DFT results

We ran GGA-PBEsol on Y3LuCo4C4 [I-42m] and found that its B0 is 152 GPa.